Simulation summary

r2SCAN+rVV10 run on Y4CoPd in C2/c, (110) surface, 12.7 Å film finished: density of states within about 0.2 eV of the Fermi energy = 1.106 states/eV per atom
MACE-MPA-0 (machine-learned potential) run on IrRh3Co4Al8 in P4/mmm finished: bulk modulus B = 202 GPa
hybrid DFT (HSE06) run on monoclinic MgCdSSe(010) slab in Pm, t_film = 10.4 Å finished: mean nearest-neighbour (NN) spacing = 2.470 Å, vertical distance between the film's topmost and bottommost nuclei = 8.696 Å, minimum interatomic distance = 2.368 Å
hybrid DFT (HSE06) run on rhombohedral Au3AgSn3 in R-3 finished: density of states within about 0.4 eV of the Fermi energy = 0.308 states/eV per atom
TM run on monoclinic Pt4Ag(100) slab in C2/m, t_film = 12.2 Å finished: density of states within about 0.2 eV of the Fermi energy = 1.556 states/eV per atom
MACE-MPA-0 (machine-learned potential) run on PbZrO3 in Pbam, P substituting for O (site 5 of 5), 1 in 24 finished: substitution energy E_sub = 5.24 eV
DFT-PBEsol run on monoclinic Cs2PaF7 in C2/c, point defect v_F× (site 1 of 4), 40-atom supercell finished: mean outward relaxation of the nearest neighbours around the defect = 0.253 Å, largest displacement of a host atom = 0.663 Å
DFT (r2SCAN) run on hexagonal ScAl3C3 in P63/mmc, point defect Pb_Sc, site fraction 1/6 finished: computed maximum gap around the Fermi energy = 0.236 eV, computed E_gap (HOMO-LUMO) = 0.000 eV
HISS+SOC run on SrNi2Ga2, (101)-oriented slab, thickness ≈ 12 Å, indices referred to the ordered cell, Al substituted for the outermost Ga finished: computed Eg = 0.00 eV
DFT (r2SCAN) run on CdI2, Te substituting for I in a sheet, 1 in 24 finished: work function φ = 6.23 eV
DFT (LDA) run on tetragonal ScTiCu4GaAl in P4/mmm, point defect v_Al×, 32-atom supercell finished: density of states within about 0.4 eV of the Fermi energy = 0.388 states/eV per atom
hybrid DFT (HSE06) run on cubic Sr4Po3S in Pm-3m finished: V/N = 37.2 A^3/atom
r2SCAN+D3(BJ) run on Pt2GeSi2 in P-1, neutral Si vacancy (5-fold site), 30-atom cell, from the pure elements (remark: doubtful: it includes the strain energy of another functional's geometry) finished: ΔEf = 2.11 eV
DFT (r2SCAN) run on BaSr3Ir8Cu2Sb6 in Fmm2 finished: ΔEf = -0.49 eV atom⁻¹
MACE-MPA-0 (machine-learned potential) run on triclinic Pb6SSe4Te in P1, point defect S_i×, 36-site supercell, all Δμ = 0 relative to the elemental phases finished: ΔEf = 0.73 eV
hybrid DFT (HSE06) run on NbAlC in P4/nmm, (110) surface, 6.6 Å film finished: density of states within about 0.2 eV of the Fermi energy = 0.300 states/eV per atom